AgAsSe [#62] by r2SCAN+rVV10 -> interband part of Im ε(ω) at a photon energy of 3 eV 9.6, interband part of Im ε(ω) at a photon energy of 5 eV 5.7
CaRhPd2B [P4/mmm] by r²SCAN -> interband part of Im ε(ω) at a photon energy of 3 eV 9.6, interband part of Im ε(ω) at a photon energy of 5 eV 4.3